Computed values

NiPt5GeSi5 in Pm was studied in AM05, where its density of states N(E) averaged over approximately E_F ± 0.4 eV equals 0.236 states/eV per atom.
Within PET-OMat-S (machine-learned potential), Ti3MoSi4 in Pm is found to have a formation energy from the elements of -0.65 eV per atom.
Within DFT (PBE), Mg4Sn3SiAs8 in P3m1 is found to have a softest optical mode frequency at q = 0 (negative if unstable) of 31.98 cm⁻¹.
Within DFT (LDA), Nb3MoS7Se in P3m1 (ε_biax = +1.5% in the (0001) plane) (remark: doubtful) is found to have a density of states N(E) averaged over approximately E_F ± 0.4 eV of 0.543 states/eV per atom.
Within PET-OMat-S (machine-learned potential), ZrWTe8 in P422 is found to have an isotropic shear modulus μ (Hill approximation) of 16.60 GPa, an aggregate Young's modulus Y (VRH) of 40.76 GPa, an elastic constant C11 of 60.62 GPa, an elastic constant C12 of 13.12 GPa, an elastic constant C13 of 3.60 GPa and an elastic constant C33 of 62.86 GPa.
Within r²SCAN+rVV10, Ca3HgO4 in P4/mmm is found to have a m_e* of 0.35 m_e.
FeMn3Zn4 in P4/mmm (ε_biax = +3% in the (001) plane) was studied in LAK, where its density of states N(E) averaged over approximately E_F ± 0.2 eV equals 0.385 states/eV per atom, its spin polarization P close to the Fermi level equals -3.45 % and its highest spin magnetic moment among all atomic sites equals 3.718 Bohr magnetons.
Within rev-vdW-DF2, Hf2Si3C5 in R3m is found to have a calculated density of 6.644 g/cc, an average distance from each atom to its closest neighbor of 1.852 Å, a length of lattice vector a of 3.066 Å, a c lattice constant of 46.16 Å and a mean distance between the Hf site and its first-shell neighbors of 2.087 Å.
Within PBE+SOC, NbRu in P4/mmm is found to have a density of states N(E) averaged over approximately E_F ± 0.2 eV of 1.238 states/eV per atom, a Fermi-surface average of v_F of 4.391 10⁵ m/s and a total energy with respect to the CsCl structure type of -26.16 meV per atom.
Within DFT (PBEsol), Zn3InAlO6 in R3m (under 9 GPa) is found to have a calculated band gap E_g of 0.00 eV.
A freestanding sheet of CaSn3O4 (ε_biax = +2% in plane) was studied in PBEsol+D3(BJ), where its strain energy E_s equals 5.417 meV per atom and its mean in-plane stress (σ_xx + σ_yy)/2 (negative in compression) equals 1.079 N/m.
Within optB88-vdW, Ti3ReS5Se3 in P3m1 is found to have a formation energy from the elements of -1.15 eV per atom.
Within PET-OMat-S (machine-learned potential), MoRu3 in P-6m2 is found to have a formation energy from the elements of 0.04 eV per atom.
Cu2GaAlO4 in P-3m1 (ε_biax = +2% in the (0001) plane) was studied in DFT (PBE), where its out-of-plane strain normal to (0001) equals -0.741 %.
Within GLLB-SC, wurtzite cuprous chloride (-3% strain along the [11-20] axis, no transverse cell relaxation) is found to have a calculated smallest direct gap of 2.568 eV. In experiments on unstrained CuCl (F-43m), the band gap is 3.3 eV (at the zone centre).
ScBN2 in P-6m2 was studied in rev-vdW-DF2, where its density of states N(E) averaged over approximately E_F ± 0.2 eV equals 0.457 states/eV per atom and its Fermi-surface average of v_F equals 1.774 10⁵ m/s.
Within DFT (PBE), Re3Fe3Ni2 in Amm2 (fixed Re3Fe3Pt2 cell) is found to have a density of states N(E) averaged over approximately E_F ± 0.2 eV of 1.075 states/eV per atom, a spin polarization P close to the Fermi level of -3.87 % and a highest spin magnetic moment among all atomic sites of 2.320 Bohr magnetons.
Within AM05, wurtzite germanium carbide in P6_3mc (remark: doubtful: it includes the strain energy of another functional's geometry) is found to have a formation energy from the elements of 0.37 eV per atom.
Pb2BiNbO6 in Amm2 (+2% uniaxial strain along [001], other dimensions held) was studied in DFT (PBE), where its average distance from each atom to its closest neighbor equals 2.067 Å, its distance from niobium to the closest atom in its first coordination shell equals 1.826 Å and its longest Nb bond length in the first coordination shell equals 1.924 Å.
ZrTiSiGe in Pm was studied in DFT (PBEsol), where its atomic volume equals 16.5 Å3/atom.
Within DFT (PBE), Ni3GaBi in P-6m2 is found to have an atomic volume of 15.7 Å3/atom.
magnesium dichloride in I-42d was studied in MACE-MPA-0 (machine-learned potential), where its isotropic shear modulus μ (Hill approximation) equals 3.57 GPa, its aggregate Young's modulus Y (VRH) equals 8.88 GPa, its elastic constant C11 equals 9.35 GPa, its elastic constant C12 equals 1.83 GPa, its elastic constant C13 equals 5.03 GPa and its elastic constant C33 equals 11.86 GPa.
Zr2S3Se in P3m1 was studied in MACE-MPA-0 (machine-learned potential) (remark: doubtful: it includes the strain energy of another functional's geometry), where its formation energy from the elements equals -1.46 eV per atom.
zinc metastannate in C2/m (ε_[001] = -1.5%, uniaxial) was studied in PW91, where its atomic volume equals 12.7 Å3/atom.